DFT results

DFT (r2SCAN) predicts that fcc Ta has a density of states within about 0.2 eV of the Fermi level of 1.105 states/eV per atom, a mean Fermi velocity of 5.856 10⁵ m/s and an energy relative to the bcc structure of 236.9 meV/atom.
rVV10 predicts that GeGaSbTe$_4$ [R3m] (remark: doubtful) has a density of states within about 0.2 eV of the Fermi level of 0.663 states/eV per atom.
r2SCAN+D3(BJ)-ATM+SOC gives WC [Fm-3m] a density of states within about 0.2 eV of the Fermi level of 0.512 states/eV per atom.
DFT-PBEsol predicts that Li$_3$Fe$_3$Se$_4$ [Cm] (remark: not the ground state) has a density of states within about 0.2 eV of the Fermi level of 0.922 states/eV per atom, a spin polarisation near the Fermi level of -79.18 % and a largest spin moment on one atom of 3.027 μB.